Simulation summary

crystal, symmetry, system, method, remark, result, experimental value
MgZnCdO3, Cm, -, r²SCAN, -, mass density 5.236 g/cc; mean nearest-neighbour (NN) spacing 2.005 angstrom; a-axis length 12.36 angstrom; unit-cell edge length b 3.347 angstrom; unit-cell parameter c 7.895 angstrom; conventional unit cell angle β 103.7 °, -
MnO, R-3m, "Li_i^0, 28 atoms per supercell", GGA-PBEsol, -, greatest distance moved by any host atom 0.491 angstrom, -
In3Ga2As5, Imm2, "(100) slab, 4.2 Å thick layer", PBE0, -, E_vac − E_VBM 5.9 eV, -
VNiSi, F-43m, -, GGA-PBE, -, ΔE_f -0.3 eV/atom, -
Cd3Se2S, Cmc21, "(010) slab, 3.7 Å thick layer", HSE06@PBE, -, E_vac − E_VBM 6.3 eV, -
Sn2Si3Ge5, Cm, -, HSE06@PBE, -, computed largest energy gap near the Fermi level 0.790 eV; computed HOMO-LUMO gap 0.790 eV, -
SiGe5N8, I-4, "neutral Ge vacancy (site 1 of 2), 28-atom cell, from the pure elements", GGA-PBEsol, -, defect formation energy 8.3 eV, -
theta-Al2O3, -, "(100) slab, 17.4 Å thick layer", PET-OMat-S (machine-learned potential), -, E_surf 0.6 J/m2, Al2O3 (phase not stated): mean surface energy = 0.905 J/m² (face)
GeSb2Se4, R3m, "two-dimensional (2D) nanosheet, 1L", rev-vdW-DF2, doubtful, E_vac − E_VBM 5.8 eV, -
AlGaSb2, Pmn21, -, GGA-PBE, -, hole conductivity effective mass (directional harmonic mean) 0.075 m0; Voigt–Reuss–Hill shear modulus 29.16 GPa; Hill-averaged Young's modulus 72.63 GPa; max. Γ phonon freq. (computed cell) 313.4 cm⁻¹; Poisson's ratio (Hill) 0.245; empirical-model Hv 4.403 GPa, "Al0.5Ga0.5Sb (alloy, F-43m): Knoop hardness = 335 kgf/mm² (polycrystal)"
Re3Ir, I4/mmm, "(100) surface, 5.8 Å film", r2SCAN+rVV10, doubtful: it includes the strain energy of another functional's geometry, E_surf 4.3 J/m2, -
CsRbK2Se6, Cm, -, PET-OMat-S+D3(BJ) (machine-learned potential), -, average volume per atom 32 Å^3/atom, -
CdSnTe2, R-3m, "(11-20) surface, 8.9 Å film", optB86b-vdW, -, "computed direct gap E_g,dir 0.919 eV", -
SnSiO4, C2, -, RPBE, doubtful, hole conductivity effective mass (directional harmonic mean) 4.786 m0, -
ScCoSi, Fmmm, -, PET-OMat-S (machine-learned potential), -, average volume per atom 15 Å^3/atom, -
rutile-type ZrO2, P42/mnm, "N substituting for O, 1 in 16", r²SCAN, -, cell spin magnetic moment 1 μ_B; max. atomic spin moment m_s 0.657 μ_B, -